Computed values

Crystal, Symmetry, System, Theory, Remark, Result
InGa4AlP6, P3m1, "Ti substituting for Ga (site 1 of 4), 1 in 12", PBE0, doubtful, calculated widest band gap in the vicinity of the Fermi level 1.780 eV; calculated highest occupied to lowest unoccupied eigenvalue gap 1.780 eV
GeSb2STe3, R3m, "Cl at the S position (Cl_S), 1/4 substitution", rev-vdW-DF2, -, unit-cell edge length a 4.237 Å; unit-cell edge length c 39.57 Å; average nearest-neighbor distance at the 6-coordinate dopant site 3.015 Å; change in average atomic volume 1.536 %
Cd2HgCl6, C2/m, -, PET-OMat-S+D3(BJ) (machine-learned potential), -, mean atomic volume 25.5 Å3/atom
Sn2SSe, R-3m, "(11-20) surface, 4.1 Å film", HSE06, -, EA 3.42 eV
Mo2W3, C2/m, -, PBEsol, -, unit-cell edge length a 12.96 Å; unit cell dimension b 4.439 Å; unit-cell edge length c 2.730 Å; density ρ 15.88 g/cm3; average nearest-neighbor distance ⟨d_NN⟩ 2.719 Å; conventional unit cell angle β 98.03 degrees
wurtzite InSb (10-10) surface, -, 11.8 Å thin film, SevenNet-l3i5+D3(BJ) (machine-learned potential), -, γ_surf 0.44 J/m2
Ni2Ru3PtSi3, Amm2, -, PBEsol, -, mean atomic volume 12.4 Å3/atom
tetragonal Cu2S (001) surface, -, 10.4 Å thin film, PBEsol+D3(BJ), -, ionization potential 4.64 eV
GaIn3Se4, Cm, -, CHGNet 0.3.0+D3(BJ) (machine-learned potential), -, mean atomic volume 27.6 Å3/atom
Ga5Sb4Bi, R3m, -, SevenNet-l3i5 (machine-learned potential), without LO-TO splitting, top zone-centre optical mode 178 cm^-1
In4N3P, P-43m, "neutral P interstitial, 32-atom cell", r²SCAN, -, calculated widest band gap in the vicinity of the Fermi level 0.322 eV; calculated highest occupied to lowest unoccupied eigenvalue gap 0.000 eV
AlCuCo, F-43m, -, PBE, doubtful, K_0 110 GPa
Al2In4As3Sb3, P1, "neutral missing As atom (V_As) (site 2 of 3), supercell size: 24 atoms", PBE, doubtful, cell spin magnetic moment 0.085 Bohr magnetons; largest local magnetic moment (spin contribution) 0.005 Bohr magnetons
NbTaNa2O6, R3, "Mg at the Na position (Mg_Na) (site 2 of 2), 1/6 substitution", PBE, doubtful, cell spin magnetic moment 0.250 Bohr magnetons; largest local magnetic moment (spin contribution) 0.075 Bohr magnetons
Hg5Se2Te3, R3m, -, PBEsol+D3(BJ), doubtful: it includes the strain energy of another functional's geometry, formation energy from the elements -0.04 eV per atom
TiSc2SiO7, Cm, -, PBEsol, doubtful, average electron effective mass 3.42 mₑ